DFT results

Compound & Symmetry & Case & Method & Result \\
\hline
zirconium oxide & Pca21, #29 & Pt-on-Zr substitution (PtZr) & DD-RSH-CAM & distance from the Pt atom to its nearest neighbour, O (charge -1) 2.02 Å; displacement of the Pt atom from the lattice site (charge -1) 0.30 Å; distance from the Pt atom to its nearest neighbour, O (charge -2) 1.96 Å; displacement of the Pt atom from the lattice site (charge -2) 0.92 Å; distance from the Pt atom to its nearest neighbour, O (charge -4) 1.99 Å; displacement of the Pt atom from the lattice site (charge -4) 1.27 Å \\
rutile TiO2 & P42/mnm & Pt on Ti's site & DD-RSH-CAM & distance from the Pt atom to its nearest neighbour, O (charge +2) 1.93 Å; displacement of the Pt atom from the lattice site (charge +2) 0.01 Å; distance from the Pt atom to its nearest neighbour, O (charge +1) 1.93 Å; displacement of the Pt atom from the lattice site (charge +1) 0.01 Å; distance from the Pt atom to its nearest neighbour, O (charge 0) 1.99 Å; displacement of the Pt atom from the lattice site (charge 0) 0.00 Å \\